We ran DFT-r2SCAN on Mg5B4 [Pmmm] (ISPIN = 1) and found that its E_f is -0.1 eV atom⁻¹.
When HgNi3O4 [P-3m1] (start: r²SCAN) is calculated with G0W0@r²SCAN, the spin splitting of the conduction band edge (r2SCAN+G0W0) is 0.00 eV and the quasiparticle spin splitting of the VB edge in r²SCAN-based G_0W_0 is 0.00 eV.
We ran DFT-r2SCAN on Fe3N3H2 [Cm] and found that its E_f is -0.1 eV atom⁻¹.
When LaMnF6 [P-1] is calculated with r²SCAN+U, the calculated Eg (direct) is 1.85 eV.
When MgZn2BeTe4 [I-4] (light: 450, lifetime: 1, gap: HSE06, bands: semilocal) is calculated with AMSET (on r²SCAN's bands), the electron mobility (μe) of the cell's absorber is 272.1 cm²/Vs and the μh in the photovoltaic cell is 61.4 cm²/Vs.
When ThCo2 [R-3m] is calculated with DFT-r2SCAN, the atomic volume is 16 Å3/atom.
We ran r²SCAN+rVV10 on Fe2RhPdAl4 [R-3m] and found that its atomic volume is 13 Å3/atom.
We ran DFT-r2SCAN on Ag2Zn3O4 [Pmmm] and found that its maximum local magnetic moment is 0.38 μ_B, its magnetisation μ0M is 0.00 T, its abs(P(EF)) is 0.00 % and its lowest energy among non-FM spin configurations, referenced to FM is -24 meV per magnetic atom.
When Ti3MnN [Pm-3m] is calculated with DFT-r2SCAN, the atomic volume is 14 Å3/atom.
We ran r²SCAN+rVV10 on NiPtTaTe2 [Pnma] and found that its bulk modulus is 52 GPa.
When K4CdAsP [P21/m] is calculated with DFT-r2SCAN, the shear modulus is 8 GPa and the Young's modulus of elasticity is 21 GPa.
We ran DFT-r2SCAN on Ti3MoN5 [P2/m] and found that its total magnetic moment per atom is 0.0 Bohr magnetons per atom.
When YPtAuCd [F-43m] is calculated with r²SCAN+rVV10, the shear modulus is 26 GPa and the Young's modulus of elasticity is 72 GPa.
When the (10-10) surface of Li3WO4(OH) [P63mc] is calculated with DFT-r2SCAN, the surface energy per unit area is 0.3 J/m².
We ran DFT-r2SCAN on Ti2Si5 [P-4m2] and found that its E_f is -0.3 eV atom⁻¹.
We ran DFT-r2SCAN on BaGa5Si3 [Pbcm] and found that its atomic volume is 21 Å3/atom.
We ran DFT-PBEsol on Mg3NiO4 [I4/mmm] (plane: (0 1 0), along: 1 0 0) and found that its ideal shear strength (ISS) is 26.3 GPa and its shear strain corresponding to the ideal shear strength is 25 %.
When P2Te3 [P2/m] (no spin) is calculated with r²SCAN+rVV10, the E_f is 0.1 eV atom⁻¹.
When VMoS4F [P-1] is calculated with r²SCAN+rVV10, the maximum local magnetic moment is 0.90 μ_B, the magnetisation μ0M is 0.00 T, the abs(P(EF)) is 0.00 % and the lowest energy among non-FM spin configurations, referenced to FM is -75 meV per magnetic atom.
We ran DFT-r2SCAN on InMoF6 [R-3] and found that its E_f is -2.7 eV atom⁻¹.
When Ti5Cu8Ga3 [Pm-3m] is calculated with DFT-PBEsol, the bulk modulus is 149 GPa.
When NbMo2GaB4 [Pmmm] is calculated with DFT-r2SCAN, the shear modulus is 113 GPa and the Young's modulus of elasticity is 297 GPa.
We ran r²SCAN+rVV10 on GaMoSbSe5 [P3] and found that its mass per unit volume is 5.81 g/cc, its energy above the lowest-energy combination of other phases is 55 meV/atom and its cohesive energy per atom is 3.70 eV atom⁻¹.
We ran r²SCAN+U+rVV10 on MnFeIn2O6 [Pnma] and found that its maximum local magnetic moment is 3.81 μ_B, its magnetisation μ0M is 0.00 T and its lowest energy among non-FM spin configurations, referenced to FM is -169 meV per magnetic atom.
When SbAsS3 [P21/c] is calculated with DFT-r2SCAN, the shear modulus is 8 GPa and the Young's modulus of elasticity is 21 GPa.
When InSi2Sb [Pc] is calculated with r²SCAN+rVV10, the calculated band gap is 0.4 eV.
When HfAgSn2 [P4/nmm] is calculated with DFT-r2SCAN, the E_f is -0.2 eV atom⁻¹.
We ran DFT-r2SCAN on InRuO3 [P21/c] (remark: the magnetic order is undecided) and found that its total magnetic moment per atom is 0.2 Bohr magnetons per atom.
When Mn4AsPo3 [P-6m2] is calculated with DFT-r2SCAN, the total magnetic moment per atom is 0.0 Bohr magnetons per atom.
We ran r²SCAN+rVV10 on MgGeBi2 (103) [I-42d] and found that its surface energy per unit area is 0.5 J/m².
We ran DFT-r2SCAN on TiFeBe4 [P63mc] and found that its atomic volume is 9 Å3/atom.
We ran DFT-r2SCAN on Nd2EuVSe6 [P21212] (remark: 4f moments left out; the magnetic order is undecided) and found that its total magnetic moment per atom is 0.8 Bohr magnetons per atom.